MnAlF5(0 0 1) surface (space group Cmcm, #63), terminated by half a layer of Mn over 2 F
functional: r²SCAN+U
outward displacement of the outermost Mn atoms relative to the slab centre: -1.48 Å

Cu2NiF5(0 1 0) surface (space group Cmcm, #63), terminated by 2 F over 2 Cu
functional: DFT (r2SCAN)
outward displacement of the outermost F atoms relative to the slab centre: -0.05 Å

Ca5Pd2 (space group C2/c), (110) surface, ending in Ca over Pd
functional: DFT (r2SCAN)
outward displacement of the outermost Ca atoms relative to the slab centre: -0.46 Å

Nd2TeS2(0001) surface (space group P-3m1, #164), terminated by S over Nd
functional: r²SCAN+rVV10
outward displacement of the outermost S atoms relative to the slab centre: 0.13 Å